Computed values

With PBEsol, we obtain for CaRh2C2 [Fddd] a DOS near EF (about ±0.2 eV) of 0.448 states/eV per atom, a Hill-averaged shear modulus GH of 45.93 GPa, an aggregate Young's modulus Y (VRH) of 127.4 GPa, a Hill-averaged Poisson ratio of 0.386, a polycrystalline longitudinal sound velocity of 6.081 km s⁻¹ and a polycrystalline transverse sound velocity of 2.616 km s⁻¹.

Calculations on the Ti-Ta-Nb compound TiTaNb6 [Amm2] with r2SCAN yield a DOS near EF (about ±0.2 eV) of 1.401 states/eV per atom.

With OFR2, we obtain for the Ru-Pb compound RuPb2 [I4/mcm] (under 4.5 GPa) a DOS near EF (about ±0.2 eV) of 0.811 states/eV per atom.

With LDA (VWN), we obtain for Zr2AgGa [P4/mmm] a DOS near EF (about ±0.2 eV) of 0.869 states/eV per atom and a Fermi velocity averaged over the Fermi surface of 3.688 10⁵ m/s.

With r2SCAN, we obtain for MgCuO2 (magnesium copper oxide) [Cmme] (+3% [010] uniaxial strain) a DOS near EF (about ±0.2 eV) of 0.260 states/eV per atom, an E_strain of 5.162 meV per atom and a uniaxial stress σ (positive in tension) of 5.536 GPa.

With vdW-DF-cx, we obtain for Nb3Se2 (niobium selenide) [I4/mmm] a DOS near EF (about ±0.2 eV) of 0.435 states/eV per atom.

With r2SCAN, we obtain for Ga3SbN3As [P3m1] (on the lattice of Ga3AlN3As) a DOS near EF (about ±0.2 eV) of 0.180 states/eV per atom.

Calculations on the Mn-Cu-Ga compound MnCu2Ga [Fm-3m] with HSEsol yield a DOS near EF (about ±0.2 eV) of 0.251 states/eV per atom, a spin polarization ratio near the Fermi energy of -14.58 %, a Hill-averaged shear modulus GH of 43.60 GPa, an aggregate Young's modulus Y (VRH) of 116.6 GPa, a stiffness matrix element C11 of 133.2 GPa and a stiffness matrix element C12 of 112.1 GPa.